DFT results

Calculations on S-doped monoclinic Hf$_{0.5}$Zr$_{0.5}$O$_{2}$ (P21/c) with S on 1.56% of anion sites (zero pressure, one Hf$_{16}$Zr$_{16}$O$_{63}$S SQS) with r2SCAN+rVV10 (remark: not checked against measurements) yield a mean optical permittivity of 4.86.
With DFT-r2SCAN, we obtain for Si-substituted Pca2₁ Hf$_{0.25}$Zr$_{0.75}$O$_{2}$, 6.25% of cation sites (zero pressure, one Zr$_{23}$Hf$_{7}$Si$_{2}$O$_{64}$ SQS) (remark: not checked against measurements; a more distorted form of the stress-free polar phase is lower) a mean optical permittivity of 4.85.
Calculations on Se-doped monoclinic HfO$_{2}$ (P21/c) with Se on 6.25% of anion sites (Hf$_{32}$O$_{60}$Se$_{4}$ supercell, cell shape and volume relaxed to zero stress) with DFT-r2SCAN (remark: not checked against measurements) yield a mean optical permittivity of 5.02.
Calculations on HfO$_{2}$:Al,Mo (6.25 and 3.12 cat%, respectively) in the monoclinic P21/c phase (zero pressure, one Hf$_{29}$Al$_{2}$MoO$_{64}$ SQS) with r2SCAN+rVV10 (remark: not checked against measurements) yield a mean optical permittivity of 4.64.
With DFT-r2SCAN, we obtain for polar orthorhombic (Pca21) ZrO2 with Al on 3.12% of the cation sites and V on 3.12% of the cation sites (stress-free, one quasi-random Zr30AlVO64 cell) (remark: not checked against measurements) a mean optical permittivity of 5.07.
With r2SCAN+rVV10, we obtain for HfO$_{2}$:Mg,W (3.12 and 3.12 cat%, respectively) in the monoclinic P21/c phase (zero pressure, one Hf$_{30}$MgWO$_{64}$ SQS) (remark: not checked against measurements) a mean optical permittivity of 4.63.
Calculations on tetragonal (P42/nmc) Hf0.5Zr0.5O2 with Se on 1.56% of the anion sites (stress-free, one quasi-random Hf16Zr16O63Se cell) with DFT-PBEsol (remark: not checked against measurements; the tetragonal cell is distorted, and is tetragonal only on average) yield a mean optical permittivity of 5.44.
Calculations on monoclinic (P21/c) HfO2 with Y on 12.5% of the cation sites and Mo on 6.25% of the cation sites (stress-free, one quasi-random Hf26Y4Mo2O64 cell) with DFT-r2SCAN (remark: not checked against measurements) yield a mean optical permittivity of 4.73.